Compound, Space group, System, Theory, Result
Y5SiSe4, "I4/m, #87", -, r2SCAN+SOC, DOS within ~0.2 eV of EF 0.404 states/eV per atom
(0 1 0)-oriented Ba4SbS2 surface, "Cmcm, #63", thickness t = 14.6 Å, r²SCAN, DOS within ~0.2 eV of EF 0.570 states/eV per atom
Ni3Sn, "I4/mmm, #139", -, r²SCAN, DOS within ~0.2 eV of EF 0.613 states/eV per atom; average electron speed at the Fermi level 4.133 10⁵ m/s
Ni3GeSi, -, "(11-20)-oriented film, roughly 8 angstroms thick, using the ordered phase's crystallographic axes, outermost germanium atoms replaced by vanadium", GGA-PBEsol, DOS within ~0.2 eV of EF 0.820 states/eV per atom; spin polarization P close to the Fermi level 24.31 %; largest local spin magnetic moment μ_spin 1.126 μ_B
Co4ZnGa3, R-3m, -, SG4, DOS within ~0.2 eV of EF 0.339 states/eV per atom
(1 0 1)-oriented RhPdBi4 surface, "P4/mmm, #123", thickness t = 7.7 Å, GGA-PBEsol, DOS within ~0.2 eV of EF 0.537 states/eV per atom
(10-10)-oriented SrMgAl4 surface, "P6/mmm, #191", thickness t = 16.1 Å, LDA, DOS within ~0.2 eV of EF 0.636 states/eV per atom
(1 0 0)-oriented Rh3BSn surface, "P4/mbm, #127", thickness t = 11.4 Å, r2SCAN+SOC, DOS within ~0.2 eV of EF 0.411 states/eV per atom
(1 0 0)-oriented CaFe2SiP surface, "I4mm, #107", thickness t = 5.8 Å, GGA-PBEsol, DOS within ~0.2 eV of EF 0.726 states/eV per atom; spin polarization P close to the Fermi level -34.11 %; largest local spin magnetic moment μ_spin 1.661 μ_B
Nb5V, "C2/m, #12", -, r2SCAN+SOC, DOS within ~0.2 eV of EF 1.493 states/eV per atom
Ti3Co2Cu, -, "(110)-oriented film, thickness ≈ 8 Å, Rh substituted for the outermost Co", GGA-PBEsol, DOS within ~0.2 eV of EF 1.046 states/eV per atom; spin polarization P close to the Fermi level 9.58 %
LaScC, Pmmn, "(010) surface, 9.2 Å film", HSE06, DOS within ~0.2 eV of EF 0.546 states/eV per atom